Calculated properties

TaMo₃ (Immm), uniaxial ε_[001] = +2%, ε_⊥ = 0 / optB88-vdW / electronic density of states near the Fermi level (within about 0.2 eV) 0.505 states/eV per atom / average v_F 7.213 10⁵ m/s